Calculated properties

crystal, space group, case, theory, remark, result
ZrTiMo2Si2, "P4mm, no. 99", -, revTPSS, -, formation energy -0.62 eV per atom
TaW3Ag2, "Cmmm, no. 65", -, PET-OMat-S (machine-learned potential), -, volume per atom 16.9 Å3/atom
Hf2Ti2GeSi, "P4mm, no. 99", -, vdW-DF-cx, -, volume per atom 17.1 Å3/atom
ScTaGa, P4/nmm, -, PBEsol, -, formation energy -0.40 eV per atom
Sc6Cr2InS3, "C2/m, no. 12", -, MACE-MPA-0 (machine-learned potential), not the ground state, softest optical mode frequency at q = 0 (negative if unstable) 30.05 1/cm
LiCaAs, "P-6m2, no. 187", -, r2SCAN+D3(BJ), -, calculated energy band gap 0.63 eV
Al4CS4, "Cmc21, no. 36", -, PBEsol, -, εs 9.8
beta-ZrMo2O8, -, +2% [100] uniaxial strain, HISS, -, calculated direct band gap 5.130 eV
InBiO4, "Cmcm, no. 63", -, HSE06, -, volume per atom 15.4 Å3/atom
BaMgPd2Zn2, "P-3m1, no. 164", -0.5% equibiaxial strain in (11-20), HSE06, -, volume per atom 21.9 Å3/atom
NaAgSe, "P63/mmc, no. 194", -, PBEsol, -, bulk modulus B 36 GPa
Ba2SH2, "P-3m1, no. 164", under an applied pressure of 1.5 GPa, r²SCAN, -, volumetric strain -3.828 %
Ti3NbV2Bi2, "I4mm, no. 107", -, PBEsol, -, average DOS within approximately ±0.4 eV of the Fermi level 0.877 states/eV per atom; GH 47.21 GPa; Hill Young's modulus EH 126.7 GPa; maximum zone-centre phonon frequency ω_max of the modelled cell 255.6 1/cm; mixing energy relative to Ti2VBi and Nb2VBi in the P4/mmm structure -5.274 meV atom⁻¹; VRH Poisson's ratio 0.341
Be2SSe, I-42d, -, RS-DDH, -, calculated direct band gap 3.941 eV
In2Sc3N5, "C2/m, no. 12", with the lattice vectors of Y2Sc3N5, LC-ωPBE, -, softest optical mode frequency at q = 0 (negative if unstable) 112.0 1/cm
Al2PTaO8, "Cmmm, no. 65", -, RPA@r2SCAN, -, formation energy -2.80 eV per atom
LiHgBiF6, "P3, no. 143", +1% [0001] uniaxial strain, r²SCAN, -, E_strain 0.301 meV atom⁻¹; uniaxial stress σ (positive in tension) 0.798 GPa
Ba2SrCaO4, "P2/m, no. 10", "[100], [010] shear strain component = +1.8%", DD-r2SCANH, -, calculated energy band gap 4.85 eV
Na3TaSe4, "I-42m, no. 121", -, r²SCAN, -, volume per atom 32.1 Å3/atom
Pt3ZnO6, "Cmmm, no. 65", -, PET-OMat-S+D3(BJ) (machine-learned potential), -, volume per atom 11.4 Å3/atom
Hf2GaSb3, "P-4m2, no. 115", under an applied pressure of 6 GPa, PBEsol, -, softest optical mode frequency at q = 0 (negative if unstable) 85.34 1/cm
YCu4Ag, "F-43m, no. 216", with the lattice vectors of YPd4Ag, PBEsol, -, room-temperature resistivity 37.9 μΩ-cm
Pd7Sn, Fm-3m, -, SOGGA, -, formation energy -0.30 eV per atom
Ta2NbWMo2, "Cmmm, no. 65", -, MACE-MPA-0 (machine-learned potential), -, volume per atom 17.0 Å3/atom